First-principles data

Q: What does r2SCAN+rVV10 give for the neutral vacancy (V_Mn) (site 2 of 2) in manganese metal in P6_3/mmc, #194 (36-atom cell)?
A: The density of states within about 0.4 eV of the Fermi energy is 1.286 states/eV per atom.

Task: estimate the HSE12s result for cubic Laves phase Al2Tm (remark: doubtful: the cells may be in different spin or electronic states, so their differences needn't come from the stated change).
Answer: density of states within about 0.4 eV of the Fermi energy 1.513 states/eV per atom and electron spin polarization in an energy window around E_F -72.67 %